Simulation summary

[SevenNet-l3i5 (machine-learned potential)] BaSr2Zr3O9 (space group P4/mmm) (remark: without LO-TO splitting): highest zone-center phonon = 752 cm-1
[r2SCAN] tetragonal Hf1 O6 Ru1 Sr2 (space group I4/m): density of states within about 0.2 eV of the Fermi level = 0.268 states/eV per atom, spin polarisation near the Fermi level = -100 %, largest spin moment on one atom = 1.122 μB
[PBE] monoclinic C1 Se4 Sn1 (space group C2/m): density of states within about 0.4 eV of the Fermi level = 0.385 states/eV per atom
[LDA] MoO3 (molybdic anhydride), 2D sheet, +3% equibiaxial in-plane strain: hole mass (harmonic mean over directions) = 1.273 m_e
[LDA] Ge3Si3N8 (space group R3), +2.25% biaxial strain in the (0001) plane, other dimensions held: computed smallest direct gap = 3.005 eV
[PBE] orthorhombic C4 Co2 Os3 Sc2 (space group Pbam): largest spin moment on one atom = 0.000 μB
[PBEsol] orthorhombic Co3 Fe1 (space group Pmmm), -1% strain applied along the [010] axis: density of states within about 0.2 eV of the Fermi level = 1.009 states/eV per atom, mean Fermi velocity = 3.018 10⁵ m/s, spin polarisation near the Fermi level = -54.75 %, largest spin moment on one atom = 2.439 μB, energy relative to the unstrained cell = 0.488 meV/atom, uniaxial stress, positive in tension = -1.404 GPa
[LDA] hexagonal Al1 B1 N2 (space group P-6m2): computed band gap = 2.24 eV
[PET-OMat-S (machine-learned potential)] trigonal Mo1 N2 Zr1 (space group P-3m1) (remark: without LO-TO splitting): highest zone-center phonon = 530 cm-1
[PBEsol] monoclinic Ge1 O6 Si2 (space group C2), +1% biaxial (001) strain at constant perpendicular cell length (remark: doubtful): hole mass (harmonic mean over directions) = 3.323 m_e
[PBE] tetragonal Al1 Ga2 P3 (space group I-4m2), (001) in-plane biaxial strain of -1.6%: volume = 20.5 Å³/atom
[LDA] monoclinic Al1 Cu2 Ga1 O4 (space group P2/m): formation energy = -1.93 eV/atom